Within r²SCAN+rVV10, Bi2 La6 Si1 Te3 (space group C2/m) is found to have a states at the Fermi level of 0.39 per eV per atom.
Ge2 Se3 Sn1 (space group P3m1) was studied in r²SCAN+rVV10, where its nearest neighbours (Ge–Se) equals 2.67 Å and its nearest neighbours (Sn–Se) equals 2.80 Å.
Au3 Mn1 Zn1 (space group P2_1/m) was studied in r2SCAN meta-GGA, where its plasma frequency equals 5.69 eV, its rms Fermi velocity equals 8.60 ×10⁵ m/s, its resistivity times mean free path equals 13.6 ×10⁻¹⁶ Ω m², its lowest plasma frequency equals 3.99 eV, its highest plasma frequency equals 6.40 eV and its resistivity times mean free path along best axis equals 10.8 ×10⁻¹⁶ Ω m².
Ga2 Sc1 (space group I4_1/amd) was studied in r2SCAN meta-GGA, where its interband ε2 (3 eV) equals 15 and its interband ε2 (5 eV) equals 11.
Within r2SCAN meta-GGA, Ag2HgSiS4 (space group Pmn21) is found to have a gap slope with pressure of 33.3 meV/GPa, a calculated gap slope with log volume of -1.99 eV, a calculated least direct gap slope with log volume of -1.99 eV and a hydrostatic bulk modulus of 59.8 GPa.
Cu3 Sb4 Y3 (space group I-43d) was studied in r2SCAN meta-GGA, where its nearest neighbours (Cu–Sb) equals 2.65 Å and its nearest neighbours (Y–Cu) equals 2.93 Å.
MgIn8 (space group I4/mmm) was studied in r2SCAN meta-GGA, where its unscreened plasma energy of free electrons equals 7.92 eV, its lowest plasmon equals 11.39 eV, its plasmonic quality −ε1/ε2 at 633 nm equals 2.7, its sunlight absorbed by an opaque piece equals 9 %, its daylight through a 10 nm film equals 14 % and its width of hyperbolic range equals 0.00 eV.
Within r2SCAN meta-GGA, Mg2Rh5CuSi2 (space group P4/mbm) is found to have a formation energy of -0.62 eV per atom.